First-principles data

CuTi<sub>2</sub>SbO<sub>6</sub> (P31m) was studied in r²SCAN+rVV10, where its volume equals 14.0 Å³/atom.